- C20H12Br2N4O4 (Cc): MVS calculated smallest direct gap 1.597 eV
- HgSnS (P3m1): MS2 calculated energy gap 0.00 eV
- Ti3Se2Te4 (P-3m1, No. 164): rVV10 C33 45.58 GPa, C44 15.02 GPa, polycrystalline Poisson's ratio ν (Hill average) 0.257
- Al2GaSb3 (P3m1, No. 156): r²SCAN Voigt–Reuss–Hill shear modulus 32.96 GPa, isotropic Young's modulus in the Voigt–Reuss–Hill (VRH) scheme 82.46 GPa, C11 104.6 GPa, C12 33.56 GPa, C13 27.21 GPa
- Pt5Fe (Cmmm, No. 65), AFM stacking of FM (110) layers: PBEsol volumetric mass density 19.64 g/cc, average nearest-neighbor distance 2.699 Å
- InTlO2 (Ima2, No. 46): MACE-MPA-0 (machine-learned potential) Voigt–Reuss–Hill shear modulus 17.69 GPa, isotropic Young's modulus in the Voigt–Reuss–Hill (VRH) scheme 45.80 GPa, polycrystalline Poisson's ratio ν (Hill average) 0.295, polycrystalline P-wave velocity 2.873 km/s, speed of sound (shear waves, polycrystal) 1.550 km/s, ΘD (elastic) 190.4 K
- Mo3HfN2 (P4mm, No. 99): PBEsol D(E) averaged from about 0.2 eV below to about 0.2 eV above EF 0.491 states/eV per atom, Voigt–Reuss–Hill shear modulus 147.7 GPa, isotropic Young's modulus in the Voigt–Reuss–Hill (VRH) scheme 379.7 GPa, C11 491.9 GPa, C12 223.1 GPa, C13 177.4 GPa
- Zn3HgCdSe5 (Imm2, No. 44), +2% equibiaxial strain in (001): HSE03 calculated smallest direct gap 1.286 eV
- α-nickel(II) molybdate: PBEsol average electron effective mass 1.82 mₑ
- In2Ni3PtZr2 (P-4m2, No. 115): SevenNet-0 (machine-learned potential) (remark: doubtful: it relaxed to a cell whose proportions differ from the given one's by over 8%) average volume per atom 16.5 A^3/atom
- NbK3O2SeS (Cm, No. 8): HSE12s calculated energy gap 3.96 eV
- Cu8CaBaP4 (C2/m, No. 12), +1.5% equibiaxial strain in (100): r²SCAN D(E) averaged from about 0.4 eV below to about 0.4 eV above EF 0.331 states/eV per atom, strain energy Es 3.248 meV atom⁻¹, mean in-plane normal stress in the tension-positive convention 2.076 GPa
- W2AuSe4 (Fd-3m): r2SCAN+SOC calculated energy gap 0.00 eV
- NbWMn2 (Fm-3m): PBEsol lowest q = 0 optical phonon frequency ν_opt (minus sign if imaginary) 167.9 cm-1
- TiAg2K2S4 (P1, No. 1): MACE-MPA-0 (machine-learned potential) Voigt–Reuss–Hill shear modulus 6.86 GPa, isotropic Young's modulus in the Voigt–Reuss–Hill (VRH) scheme 17.77 GPa, largest normal-mode wavenumber at the simulation cell's Brillouin-zone center 452.7 cm-1, energy measured from that of the C222 ordering with an unlike-pair fraction of 100% 78.09 meV atom⁻¹, polycrystalline Poisson's ratio ν (Hill average) 0.296, polycrystalline P-wave velocity 2.712 km/s
- ZnLiGe (P6_3/mmc, No. 194): HSE06 D(E) averaged from about 0.2 eV below to about 0.2 eV above EF 0.269 states/eV per atom